Si$_6$C$_5$Sn (space group P3m1), at 1 GPa by GFN1-xTB (tight binding) => average DOS within approximately ±0.4 eV of the Fermi level 0.271 states/eV per atom
Nb4Mo2Si3Ge (space group Imma) by DFT (PBEsol) => average DOS within approximately ±0.4 eV of the Fermi level 0.634 states/eV per atom, E − E(Amm2 ordering) 2.020 meV per atom
Ge4Si5C3 (space group Cm), at 4 GPa by DFT (PBEsol) (remark: doubtful: this method may have relaxed the cell to another structure than the given one) => average DOS within approximately ±0.4 eV of the Fermi level 0.276 states/eV per atom
CoPt2Ni3Si6 (space group P4mm) by DFT (r2SCAN) => average DOS within approximately ±0.4 eV of the Fermi level 0.251 states/eV per atom
lutetium selenide (Lu$_6$Se$_5$) (space group C2/m) by AM05 => average DOS within approximately ±0.4 eV of the Fermi level 0.514 states/eV per atom
intermetallic CoPd$_3$Pt$_3$ (space group R3m), no spin by BEEF-vdW => average DOS within approximately ±0.4 eV of the Fermi level 1.769 states/eV per atom
Ni$_4$Au$_2$CuAgPb$_8$ (space group C2/m) by DFT (PBEsol) => average DOS within approximately ±0.4 eV of the Fermi level 0.553 states/eV per atom
intermetallic Fe$_8$Pt$_6$CoPd (space group P$\bar{1}$) by DFT (r2SCAN) => average DOS within approximately ±0.4 eV of the Fermi level 0.515 states/eV per atom, near-E$_F$ spin polarization -55.28 %, maximum local spin moment 3.339 μB
silver rhenium fluoride (Ag$_3$ReF$_7$) (space group Cm) by AM05 => average DOS within approximately ±0.4 eV of the Fermi level 0.323 states/eV per atom, near-E$_F$ spin polarization 91.08 %, maximum local spin moment 2.401 μB
thorium rhodium arsenide (ThRhAs) (space group P$\bar{4}$3m) by TM => average DOS within approximately ±0.4 eV of the Fermi level 0.931 states/eV per atom, E − E(F$\bar{4}$3m ordering) 584.3 meV per atom
Sn3Pt2Se10 (space group P-3m1), on the lattice of Sn3Pt2S10 by r²SCAN+D3(BJ) => average DOS within approximately ±0.4 eV of the Fermi level 0.105 states/eV per atom
intermetallic Ti$_4$CoCu$_8$Al$_3$ (space group P4/mmm), +0.8% biaxial strain in the (001) plane by DFT (PBEsol) => average DOS within approximately ±0.4 eV of the Fermi level 0.760 states/eV per atom, near-E$_F$ spin polarization -8.20 %, maximum local spin moment 1.277 μB, strain energy E$_s$ 0.410 meV per atom, half-trace of the in-plane stress tensor (compression negative) 0.745 GPa